Computed values

MgHgZn2Se4 in I-4, (103) slab / r²SCAN / surface energy σ: 0.5 J m⁻²